orthorhombic ZrNi5B2 [Immm, No. 71], (100) slab, 8.4 Å film | HISS | mean density of states in a window of roughly ±0.2 eV centred on EF 0.258 states/eV per atom
CaMgAl [C2/m], neutral Al vacancy, 36-atom cell | vdW-DF-C09 | mean density of states in a window of roughly ±0.4 eV centred on EF 0.574 states/eV per atom
rhombohedral NiGeO3 [R-3, No. 148] | PBEsol | c44 89.20 GPa | maximum local spin moment 1.568 Bohr magnetons | Voigt-Reuss-Hill Poisson ratio ν_VRH 0.301 | longitudinal wave velocity of the polycrystalline aggregate 7.362 km/s | transverse elastic wave velocity in the polycrystal 3.924 km/s | Debye temperature (elastic) 615.0 K
orthorhombic Ba2Pd3AuIn4 [C222, No. 21], Sr atom occupying a Ba lattice site (Sr(Ba)), 1 in 6 | PBEsol | mean density of states in a window of roughly ±0.4 eV centred on EF 0.562 states/eV per atom
monoclinic Zr2Ti2N3 [C2/m, No. 12], (001) slab, 15.3 Å film | r2SCAN | mean distance to the closest neighbouring atom 2.097 Å | distance between the top and bottom atomic planes of the slab 13.57 Å | shortest interatomic distance 1.950 Å
LaPd4In2, film, in (101) orientation,, about 9 Å thick (on the ordered crystal's own axes) | HSE06 | theoretical band-gap energy 0.0 eV
tetragonal BaPb2F5I [P4/nmm, No. 129], (100) slab, 6.0 Å film | HSE06 | CBM depth below vacuum 2.9 eV
tetragonal MgCo5Ga4 [P4/mmm, No. 123], (110) slab, 6.1 Å film | PBEsol | surface energy per unit area 1.8 J m⁻²